First-principles data

GGA-PBEsol gives Mo2AgTe4 (space group Fd-3m, No. 227) a crystal density of 7.149 g/cm³, a mean distance to the closest neighbouring atom of 2.696 angstrom, an a-axis lattice constant of 11.46 angstrom and a mean distance between the molybdenum site and the 6 closest atoms of 2.760 angstrom. GGA-PBE predicts that SC16 GaAs (remark: doubtful) has a crystal density of 5.437 g/cm³. When GaAs (cubic, F-43m) is measured, the density is 5.32 g/cm³ (298 K). GGA-PBE predicts that In3Sb (space group Pmm2, No. 25) has a crystal density of 6.997 g/cm³, a mean distance to the closest neighbouring atom of 3.255 angstrom, an a-axis lattice constant of 3.256 angstrom, a b of 5.560 angstrom and a mean distance between the indium site and the 12 closest atoms of 3.405 angstrom. r²SCAN gives Y2CuGa8 (space group P4/mmm, No. 123) a crystal density of 6.580 g/cm³, a mean distance to the closest neighbouring atom of 2.756 angstrom, an a-axis lattice constant of 4.300 angstrom, a cell length c of 10.90 angstrom and a mean distance between the yttrium site and the 13 closest atoms of 3.032 angstrom. GGA-PBEsol predicts that SbAlPAs (space group Pmm2) has a crystal density of 4.191 g/cm³, a mean distance to the closest neighbouring atom of 2.520 angstrom, an a-axis lattice constant of 3.913 angstrom, a b of 3.931 angstrom, a cell length c of 19.68 angstrom and a mean distance between the antimony site and the 4 closest atoms of 2.747 angstrom. GGA-PBEsol gives Cu2Au (space group P63/mmc, No. 194) (at 6 GPa) (remark: doubtful) a crystal density of 13.63 g/cm³. r²SCAN gives Pb3Hf2ZrO9 (space group P4/mmm, No. 123) a crystal density of 9.517 g/cm³, a mean distance to the closest neighbouring atom of 2.232 angstrom, an a-axis lattice constant of 4.133 angstrom, a cell length c of 12.40 angstrom and a mean distance between the zirconium site and the 6 closest atoms of 2.074 angstrom. r²SCAN+D3(BJ) gives TiSSe (space group P63mc, No. 186) a crystal density of 4.252 g/cm³, a mean distance to the closest neighbouring atom of 2.456 angstrom, an a-axis lattice constant of 3.465 angstrom, a cell length c of 11.94 angstrom and a mean distance between the titanium site and the 6 closest atoms of 2.482 angstrom. GGA-PBEsol gives Pb2TiRuO6 (space group P4/mmm, No. 123) a crystal density of 9.107 g/cm³, a mean distance to the closest neighbouring atom of 2.107 angstrom, an a-axis lattice constant of 3.900 angstrom, a cell length c of 7.904 angstrom and a mean distance between the lead site and the 12 closest atoms of 2.770 angstrom. GGA-PBE predicts that ordered PbSe0.5Te0.5 (space group P3m1, No. 156) has a crystal density of 6.297 g/cm³, a mean distance to the closest neighbouring atom of 3.024 angstrom, an a-axis lattice constant of 5.368 angstrom, a cell length c of 6.561 angstrom and a mean distance between the lead site and the 4 closest atoms of 3.094 angstrom. rev-vdW-DF2 gives 6H-SiC (space group P63mc) (started as P63mc (form 2)) a crystal density of 3.187 g/cm³, a mean distance to the closest neighbouring atom of 1.892 angstrom, an a-axis lattice constant of 3.090 angstrom, a cell length c of 15.16 angstrom and a shortest Si nearest-neighbor distance of 1.891 angstrom. When it is measured, the density is 3.21 g/cm³ (6H) and a = 3.081, c = 15.1 Å (hexagonal, long-period hexagonal polytype, not 2H wurtzite). GGA-PBE gives Sr2PbTiO6 (space group P4mm) a crystal density of 5.792 g/cm³, a mean distance to the closest neighbouring atom of 2.104 angstrom, an a-axis lattice constant of 3.914 angstrom, a cell length c of 9.852 angstrom and a mean distance between the lead site and the 6 closest atoms of 2.310 angstrom.